{"formula": "interstitial O near the interface of amorphous ZrO2 on amorphous Al2O3", "case": "2.7 Å into the amorphous Al2O3 from interface 1, bonded to 1 Al + 1 O at charge +2, bonded to 2 Al + 1 Zr at charge -2", "xc": "TASK", "remark": "one site in one model; not converged with the cell's size; its depth differs with its charge; the same calculation in HSE06 missed its lab check", "(-1/-2) charge transition level above the VBM of amorphous ZrO2 [eV]": 0.99}